First-principles data

At the r2SCAN+rVV10 level, a Mo dopant on an As site in As2Se3 in C2/m (4i lattice site, nearest-neighbour shell of 6 Se atoms, mean separation 2.68 Å) (remark: this charge state isn't settled) shows a Bader charge of the Mo atom (defect charge +3) of 1.37 e, a Bader charge of the Mo atom (defect charge +1) of 1.29 e, a Bader charge of the Mo atom (defect charge 0) of 1.21 e and a Bader charge of the Mo atom (defect charge -4) of 1.06 e.
At the DFT (r2SCAN) level, a Mo dopant on a Si site in 4H-SiC (2a site, CN = 4 (C), d_avg = 1.88 Å) shows a Bader charge of the Mo atom (defect charge +2) of 1.80 e, a Bader charge of the Mo atom (defect charge +1) of 1.66 e and a Bader charge of the Mo atom (defect charge 0) of 1.47 e.